DFT results

formula  space group  case  method  remark  result
the reaction Ni(EtCp)2* + H* → Ni(EtCp)* + EtCpH* on Ni-terminated δ-Ni2Si(100) (axes b < a < c)  -  EtCpH: 1-ethylcyclopentadiene  harmonic transition-state theory on optB88-vdW//rev-vdW-DF2  the same calculation in rev-vdW-DF2 missed its lab check on barriers; the path may rise further; only an estimate, as no saddle converged  log10 of the forward rate constant in s⁻¹ (200 °C, per site at unit coverages) 2.3; log10 of the forward rate constant in s⁻¹ (300 °C, per site at unit coverages) 4.1; log10 of the forward rate constant in s⁻¹ (400 °C, per site at unit coverages) 5.4; log10 of the backward rate constant in s⁻¹ (300 °C, per site at unit coverages) -17.2
wurtzite ZnO with 8.33% Sr on the cation sublattice  -  no applied stress, one SQS realization with cell contents Zn44Sr4O48  hybrid DFT (HSE06)  not checked against measurements  lattice constant a 3.310 Å; lattice constant c 5.270 Å
polar Pca2₁ ZrO2 containing Sr on 6.25% of cation sites together with compensating O-site vacancies on 3.12% of O sites  -  ε_biax = 0%, (001) film, one Zr30Sr2O62 SQS, monodomain, axes: 1 long, 3 along P (P = 0 in fluorite)  DFT (LDA)  not checked against measurements  piezoelectric constant e33 -1.73 C/m²; piezoelectric constant e31 -0.70 C/m²; piezoelectric constant e32 -1.95 C/m²; piezoelectric constant e15 -0.14 C/m²; piezoelectric constant e24 0.63 C/m²
wurtzite CdS  -  Fe at an interstitial site  r2SCAN+rVV10 with HSE06 band edges  a lower state may be missing  zero phonon line (hole capture at charge +1) 1.32 eV; relaxation energy (hole capture at charge +1) 0.59 eV; mean phonon energy (hole capture at charge +1) 25 meV; lower bound on the Huang Rhys factor (hole capture at charge +1) 23.3; classical barrier to nonradiative capture (hole capture at charge +1) 0.23 eV; emission width at 300 K (hole capture at charge +1) 0.43 eV
the gas-phase ligand exchange SnCl4 + Zn(C2H5)2 → Sn(C2H5)Cl3 + Zn(C2H5)Cl  -  -  r2SCAN-D4//ωB97X-D3(BJ)  not checked against measurements  reaction enthalpy at 298 K -104.9 kJ/mol
LiAu3Sn4  P63mc  r2SCAN structure  DFT (r2SCAN)  -  mean Fermi velocity 8.74 ×10⁵ m/s
zinc- and titanium-codoped wurtzite GaN, with 8.33% and 8.33% of cation sites occupied, respectively  -  no applied stress, one SQS realization with cell contents Ga40Zn4Ti4N48  r2SCAN+rVV10  -  density 5.919 g/cm³; effective polar phonon frequency (perpendicular to c) 542 cm-1; effective polar phonon frequency (along c) 504 cm-1
gas-phase reaction Hf(CH3)2Cp2 + Si(OH)2(OSiH3)2 → Hf(OSi(OH)(OSiH3)2)(CH3)2Cp + CpH  -  second reactant: a molecular model of a geminal silanol; surface modeled: silica  ωB97X-D3(BJ)  -  reaction entropy at 298 K and 1 bar 11.8 J/(mol K); zero-point contribution to the reaction enthalpy -7.6 kJ/mol
structurally rearranged OH-functionalized amorphous SiO2 surface following OH-to-F ligand exchange at 1.4 nm⁻²  -  reaction OH(surface) + HF(g) → F(surface) + H2O(g), 1.45 nm² surface cell  r2SCAN+rVV10  not checked against measurements; one patch of a glass that a learned potential made  mean reaction energy (from zero up to this coverage) -0.37 eV; mean reaction energy (from 0.7 per nm² up to this coverage) -0.37 eV
Mo(321) with adsorbed MoO2(CH3)Br  -  -  rev-vdW-DF2  some starts fell apart, so it may be short-lived  shortest bond from adsorbate Mo to surface Mo 2.61 Å; shortest bond from adsorbate Br to surface Mo 2.66 Å; shortest bond from adsorbate C to surface Mo 2.41 Å; shortest bond from adsorbate H to surface Mo 2.11 Å; shortest bond from adsorbate O to surface Mo 1.98 Å; Mo-Br bond length within the adsorbate 2.61 Å
Si  Fd-3m  Te substituting for Si at an intrinsic stacking fault (ISF) on (111), charge state 0, relative to its bulk site  PBEsol on rescaled r2SCAN geometries (VASP)  not checked against measurements  site energy (0.4 Å from the fault's middle, in hexagonal stacking) -0.144 eV; site energy (2.8 Å from the fault's middle, in hexagonal stacking) 0.039 eV
PdCd  P4/mmm  -  r2SCAN + spin-orbit coupling + Boltzmann transport  the same calculation in r2SCAN missed its lab check  electron mean free path at 295 K, as ρλ over the phonon-limited resistivity (along a) 33.4 nm; electron mean free path at 295 K, as ρλ over the phonon-limited resistivity (along c) 37.7 nm; current-weighted electron mean free path at 295 K (along a) 36.5 nm; current-weighted electron mean free path at 295 K (along c) 39.0 nm
bond cleavage in gaseous IrH2Cl⁻ yielding IrHCl⁻ and a neutral H atom  -  -  ωB97M-V//ωB97X-D3(BJ)  not checked against measurements; includes a large, rough spin-orbit shift  dissociation energy at 0 K 2.87 eV
short-circuited RuO2(100)/Hf0.5Zr0.5O2(001)/RuO2(100) capacitor with a polar Pca2_1 film and O-terminated electrodes  -  8 cation planes thick, ordered alloy, rutile RuO2 strained to fit the film, abrupt single-domain model, polarization counted from cubic fluorite, polarized from bottom to top, with one O moved from the film's outermost layer into the electrode at the top interface, one per 79 Å², neutral cell  PBEsol on r2SCAN+rVV10 geometries  not checked against measurements; an energy is sensitive to spin; the moved atom left the layer that it was put in; the defect is spread over several sites; an unfinished lab check has two electrodes in the wrong order; the film became distorted at an interface  energy to move that O into the electrode 4.11 eV
the gas-phase reaction Mg(acac)2 + H2O → Mg(OH)(acac) + Hacac  -  acac: acetylacetonato  r2SCAN-D4//PBE0-D3(BJ)  not checked against measurements  reaction enthalpy at 298 K 139.2 kJ/mol
gas-phase dissociative ionization e⁻ + BMeI2 → BMeI + I⁺ + 2 e⁻  -  -  B2GP-PLYP-D3(BJ)//ωB97X-D3(BJ)  not checked against measurements  thermochemical threshold energy at 0 K 13.76 eV
YCl2⁺ formation from gas-phase YHCl2 (e⁻ + YHCl2 → YCl2⁺ + H + 2e⁻)  -  -  r2SCAN-D4//ωB97X-D3(BJ)  not checked against measurements  thermochemical threshold energy at 0 K 9.45 eV
aqueous cleavage of the Ge-N bond of Ge(OH)3-NHGeH3 (a cluster model of germanium oxynitride) by HF  -  plus 3 explicit H2O, etchant conc. 1 M, proceeding associatively  r2SCAN-D4/SMD//B3LYP-D4  this method missed its lab check  Gibbs energy of the reactant complex relative to the separated reactants (25 °C) -4.1 kJ/mol; Gibbs energy of the first transition state relative to the separated reactants (Ge-F forms, 25 °C) 6.3 kJ/mol; Gibbs energy of the intermediate relative to the separated reactants (adduct, 25 °C) -38.1 kJ/mol; Gibbs energy of the second transition state relative to the separated reactants (Ge-N breaks, 25 °C) 3.5 kJ/mol; Gibbs energy of the product complex relative to the separated reactants (25 °C) -48.3 kJ/mol
CH3CCH adsorbed on the Mo/N-terminated (001) surface of β-Mo2N  -  -  r2SCAN+rVV10//rev-vdW-DF2  the same calculation in rev-vdW-DF2 missed its lab check on binding energies  harmonic free energy of adsorption at 10 Pa (200 °C) -1.70 eV; harmonic free energy of adsorption at 10 Pa (300 °C) -1.42 eV; harmonic free energy of adsorption at 10 Pa (400 °C) -1.15 eV
m-ZrO2 (111) slab in vacuum (P21/c, 5 cation layers)  -  with 3 adsorbed HCl per face in a 49 Å² surface unit cell  LDA on r2SCAN+rVV10 geometries  not checked against measurements; sensitive to the arrangement of H  magnitude of the difference between its faces' vacuum levels 0.00 eV
rutile TiO2  -  Ti-site Fe, charge +1, spin 3/2, about C2v symmetry, nucleus: Ti with 6 O at 1.92 to 2.02 Å, 2.94 Å from the atom with the most spin, mean of 2 alike  hybrid DFT (HSE06)  hardly checked against measurements for such a metal; this charge is never the stable one; the ground state is unsure  isotropic ⁴⁷Ti hyperfine coupling a -2.62 MHz; axial ⁴⁷Ti hyperfine coupling b (A∥ = a + 2b) -0.41 MHz
Au_5 on O-terminated TiN(111), O filling every site of the next N layer  -  putative global minimum, unreacted with the surface  RPBE  the same calculation in r2SCAN+rVV10 missed its lab check; a larger cell may hold a lower, longer shape; an idealized termination  energy per atom relative to the bulk metal 0.87 eV; binding energy per atom against free atoms (positive if bound) 1.59 eV
amorphous Si3N4, surface groups: 4.3 NH2/nm² + 4.3 NH/nm²  -  reaction [C2H3O2]* + MoO2Br2 → Br* + [C2H3O2]MoO2Br at a full inhibitor layer of acetic acid (bound by AcOH + NH2* → C2H3O2* + NH3; 4.3 per nm²), 1.16 nm² supercell  r2SCAN+rVV10  not checked against measurements; its edge-sharing tetrahedra may be unusually reactive; one patch of a glass that a learned potential made; the slab has a lower form  reaction energy (from the separated reactants to the adsorbed products) 0.05 eV
single Bi atom inserted into an amorphous SiCN:H network with 39 at.% H  -  ensemble mean over amorphous models, lowest-energy site in each  DFT (r2SCAN)  not checked against measurements; the glass is a bond-switching model; inside a band  transition level above valence band (+3/+2) -0.44 eV
the gas-phase ion-pair formation e⁻ + SiMe3I → SiMe2I⁺ + CH3⁻ + e⁻  -  -  B2GP-PLYP-D3(BJ)//ωB97X-D3(BJ)  not checked against measurements  thermochemical threshold energy at 0 K 10.41 eV
the extrinsic stacking fault on (1 1 1) with displacement vector 1/6[1 1 -2] on each of two planes in fcc Au  -  -  DFT (r2SCAN)  -  excess volume per area 0.05 Å; shortest Au-Au distance 2.92 Å
tetragonal (P42/nmc) Hf0.5Zr0.5O2 with uncompensated vacancies on 6.25% of the O sites  -  stress-free, one quasi-random Hf16Zr16O60 cell  r2SCAN+rVV10  -  volume per cation site 32.99 Å³
bare Ru(0001) as against amorphous HfO2 with 6.7 × 10¹⁴ OH/cm²  -  initial uptake of trichloro(cyclopentadienyl)hafnium after the inhibitor (dimethylamino)trimethylsilane (100 Pa; a full layer wherever it stays), precursor partial pressure 10 Pa  transition-state theory on rev-vdW-DF2//r2SCAN+rVV10 (no better than guessing on published processes)  this method missed its lab check on sticking probabilities; first steps on ideal surfaces, not a film's selectivity; one patch of a glass that a learned potential made; this approach missed its lab check on selectivity; uptake on HfO2 is rough; uptake on Ru(0001) is rough  log10 of the uptake rate on Ru(0001) over that on HfO2 (150 °C) 0.3
polar orthorhombic (Pca21) ZrO2 with Ce on 12.5% of the cation sites, with the dopants clustered on neighbouring sites  -  stress-free, Zr28Ce4O64 cell, uniform polarization reversal through the tetragonal structure  r2SCAN+rVV10  not checked against measurements  switching barrier 21.6 meV per formula unit; energy of the reversed state relative to the start, with the dopants left in place 0.0 meV per formula unit; spontaneous polarization (half the charge switched along c) 47.0 μC/cm²
O vacancy at the 180° domain wall on (10-10) in wurtzite ZnO  -  IDB* zigzag wall, q = +2, 101 Å² of wall per defect, wall kept planar as it moves  HSE06 on r2SCAN+rVV10 geometries  not checked against measurements; uncorrected for its images' field, which can attract the wall  barrier for the wall to step through the defect (easier direction) 0.895 eV; barrier for the wall to step through the defect (harder direction) 1.405 eV; highest overall climb for the wall to pass the defect (easier direction) 1.740 eV; highest overall climb for the wall to pass the defect (harder direction) 1.851 eV
formation of Rh(CH2CHCH2)(C2H5)I(CO)2 from Rh(CH2CHCH2)(CO)2 and CH3CH2I by gas-phase oxidative addition  -  -  transition-state theory with Eckart tunneling on ωB97M-V//ωB97X-D3(BJ)  this method missed its lab check on rates; may be far slower at low pressure; backside and radical paths weren't searched  log10 of the rate constant in cm³ molecule⁻¹ s⁻¹ (100 °C, high-pressure limit) -36.0; log10 of the rate constant in cm³ molecule⁻¹ s⁻¹ (200 °C, high-pressure limit) -31.6; log10 of the rate constant in cm³ molecule⁻¹ s⁻¹ (300 °C, high-pressure limit) -28.7; log10 of the rate constant in cm³ molecule⁻¹ s⁻¹ (400 °C, high-pressure limit) -26.7
dissociative electron attachment to gas-phase TeOCl2 yielding TeCl2⁻ + O  -  -  r2SCAN-D4//ωB97X-D3(BJ)  not checked against measurements  thermochemical threshold energy at 0 K 1.15 eV